DFT results

DFT (r2SCAN) gives a free-standing [100] NW (diameter 0.82 nm) of RuAl [Pm3̄m, cubic] (12 atoms per unit cell, composition Al₆Ru₆) (remark: magnetic here, unlike the bulk, perhaps spuriously; functionals differ widely on its moments) a N(E_F) of 0.483 states/(eV atom).
DFT (r2SCAN) gives a substrate-free layer, 0.45 nm thick, parallel to the (110) plane of Mo [Im3̄m, cubic] (2 monolayers) a N(E_F) of 0.917 states/(eV atom).
DFT (r2SCAN) gives a free-standing 3.11 nm thick (111) film of Ir [Fm-3m] (14 atomic layers, with 7.8 O atoms/nm² adsorbed in an ordered layer on the top face) a density of states at the Fermi energy per conductor atom of 0.949 states/(eV atom).
LDA on PBEsol geometries gives randomly distributed substitutional W on Ta sites in TaC [Fm3̄m, cubic] (c = 12.0/100 per lattice site, or 24% relative to Ta sites only) a N(E_F) of 0.31 states/(eV atom).
PBEsol on rescaled r2SCAN geometries gives a free-standing 0.68 nm thick (11-20) film of Ru [P63/mmc] (5 atomic layers) (remark: functionals differ widely on its moments) a N(E_F) of 1.40 states/(eV atom).
LDA on PBEsol geometries predicts that randomly distributed substitutional Al on Sc sites in Al₃Sc [Pm3̄m, cubic] (c = 2.9/100 per lattice site, or 12% relative to Sc sites only) has a N(E_F) of 0.38 states/(eV atom).
PBEsol on rescaled r2SCAN geometries predicts that a substrate-free layer, 3.04 nm thick, parallel to the (110) plane of NiAl [Pm3̄m, cubic] (15 atomic planes, ordered array of 8.6 F adatoms per nm² on the upper surface) has a density of states at the Fermi energy per conductor atom of 0.422 states/(eV atom).
DFT (PBEsol) predicts that Au lattice sites left vacant at random in AuAl [P2₁/m, monoclinic] (c = 6.0/100 per lattice site, or 12% relative to Au sites only) (remark: the perfect host distorts too; a cell changed shape, which a film might not allow) has a N(E_F) of 0.25 states/(eV atom).
PBEsol on rescaled r2SCAN geometries predicts that a free-standing 3.03 nm thick (111) film of IrAl [Pm-3m] (35 atomic layers, both faces Al-terminated) has a N(E_F) of 0.188 states/(eV atom).
r2SCAN on PBEsol geometries gives amorphous Ir20Si80 (melt-quenched) (remark: not fully relaxed; a learned potential made the glass) an electronic density of states at the Fermi energy of 0.23 states/(eV atom).
PBEsol + non-self-consistent spin-orbit coupling on rescaled r2SCAN geometries gives a free-standing [110] NW (diameter 1.52 nm) of Au [Fm3̄m, cubic] (periodic cell containing 30 atoms) a N(E_F) of 0.303 states/(eV atom).
DFT (PBEsol) predicts that antisite disorder in CuAl [C2/m] (long-range order parameter 0.90, where 1 is ordered and 0 random) has a N(E_F) of 0.21 states/(eV atom) and an excess energy per atom over the defect-free crystal of 0.031 eV atom⁻¹.
RPBE on rescaled r2SCAN geometries predicts that a substrate-free layer, 0.57 nm thick, parallel to the (110) plane of CuAl₂ [I4/mcm, tetragonal] (5-layer slab, Al-terminated on both sides, outermost Al–Al interlayer spacing 1.35 Å before relaxation, ordered H adlayer on the top surface at 4.9 atoms/nm²) has a density of states at the Fermi energy per conductor atom of 0.545 states/(eV atom).
LDA on PBEsol geometries predicts that chemical (antisite) disorder in RhSi [Pnma, orthorhombic] (degree of long-range order η = 0.76, 1 for perfect order, 0 for a random alloy) (remark: the lattice partly rebuilt itself on relaxing; a cell changed shape, which a film might not allow) has a N(E_F) of 0.38 states/(eV atom) and an excess energy per atom over the defect-free crystal of 0.226 eV atom⁻¹.
RPBE on rescaled PBEsol geometries gives a free-standing [100] NW (diameter 0.96 nm) of CoAl [Pm3̄m, cubic] (18 atoms per unit cell, composition Al₉Co₉) a N(E_F) of 0.535 states/(eV atom).
DFT (PBEsol) predicts that amorphous Pt2Si (melt-quenched) (remark: even the perfect host changes shape in PBEsol, so it may not keep this structure; a learned potential made the glass) has an electronic density of states at the Fermi energy of 0.34 states/(eV atom) and an energy above the I4/mmm crystal of 0.191 eV/atom.
RPBE on rescaled r2SCAN geometries predicts that a free-standing [010] NW (diameter 1.03 nm) of PtSi [Pnma, orthorhombic] (20 atoms per unit cell, composition Pt₁₀Si₁₀) has a N(E_F) of 0.448 states/(eV atom).
r2SCAN on PBEsol geometries predicts that oxygen atoms inserted at random interstitial positions in Al₃Ti [I4/mmm, tetragonal] (tetragonal D022, 12.0 defects for every 100 host lattice sites) has a N(E_F) of 0.43 states/(eV atom).
DFT (PBEsol) gives randomly distributed substitutional Al on Mo sites in Mo₃Al [Pm3̄n, cubic] (c = 6.2/100 per lattice site, or 8% relative to Mo sites only) a N(E_F) of 0.48 states/(eV atom).
r2SCAN on PBEsol geometries gives randomly placed Al atoms on W sites in W [Im-3m] (12.0 per 100 lattice sites) a N(E_F) of 0.44 states/(eV atom).
r2SCAN on PBEsol geometries predicts that randomly placed Ti atoms on Al sites in TiAl [P4/mmm] (11.8 per 100 lattice sites, or 24% of the Al sites) has a N(E_F) of 0.93 states/(eV atom).
LDA on PBEsol geometries gives randomly distributed substitutional P on Si sites in NiSi₂ [Fm3̄m, cubic] (c = 2.9/100 per lattice site, or 4% relative to Si sites only) a N(E_F) of 0.32 states/(eV atom).
r2SCAN on PBEsol geometries predicts that amorphous W2N (melt-quenched) (remark: a learned potential made the glass) has an electronic density of states at the Fermi energy of 0.46 states/(eV atom) and an energy above the I41/amd crystal of 0.157 eV/atom.
PBEsol on rescaled r2SCAN geometries gives a substrate-free layer, 1.13 nm thick, parallel to the (110) plane of CoSi₂ [Fm3̄m, cubic] (6 atomic planes, ordered array of 5 O adatoms per nm² on the upper surface) a density of states at the Fermi energy per conductor atom of 0.476 states/(eV atom).
DFT (r2SCAN) predicts that a free-standing 1.13 nm thick (112) film of NbAs [I41md] (10 atomic layers, unlike faces with the top one Nb-terminated) (remark: magnetic here, unlike the bulk, perhaps spuriously; functionals differ widely on its moments) has a N(E_F) of 0.207 states/(eV atom).
RPBE on rescaled r2SCAN geometries gives a free-standing 0.22 nm thick (0001) film of Os [P63/mmc] (1 atomic layer) (remark: the relaxation wasn't fully converged; functionals differ widely on its moments) a N(E_F) of 2.20 states/(eV atom).
DFT (r2SCAN) gives a substrate-free layer, 1.76 nm thick, parallel to the (111) plane of Rh [Fm3̄m, cubic] (8 atomic planes, ordered array of 8 N adatoms per nm² on the upper surface) (remark: magnetic here, unlike the bulk, perhaps spuriously; functionals differ widely on its moments; the adsorbed layer is unstable against desorbing as molecules) a density of states at the Fermi energy per conductor atom of 1.31 states/(eV atom).
PBEsol + non-self-consistent spin-orbit coupling on rescaled r2SCAN geometries predicts that a free-standing [101̄0] NW (diameter 0.45 nm) of NbSi₂ [P6₂22, hexagonal] (9 atoms per unit cell, composition Nb₃Si₆) (remark: partly reconstructed from the ideal cut) has a N(E_F) of 0.482 states/(eV atom).
DFT (r2SCAN) predicts that a substrate-free layer, 1.07 nm thick, parallel to the (100) plane of Cu [Fm3̄m, cubic] (6 atomic planes, ordered array of 7.8 H adatoms per nm² on the upper surface) has a density of states at the Fermi energy per conductor atom of 0.277 states/(eV atom).
r2SCAN on PBEsol geometries predicts that Ir₈₀Si₂₀ as a non-crystalline solid (formed by rapid cooling of the melt) (remark: a learned potential made the glass) has an electronic density of states at the Fermi energy of 0.77 states/(eV atom).
r2SCAN on PBEsol geometries gives randomly distributed substitutional Al on Hf sites in HfN [Fm3̄m, cubic] (c = 2.9/100 per lattice site, or 6% relative to Hf sites only) a N(E_F) of 0.29 states/(eV atom).
DFT (PBEsol) predicts that Zr₄Al₃ as a non-crystalline solid (formed by rapid cooling of the melt) (remark: a learned potential made the glass) has an electronic density of states at the Fermi energy of 0.83 states/(eV atom) and an energy above the P6/mmm crystal of 0.219 eV/atom.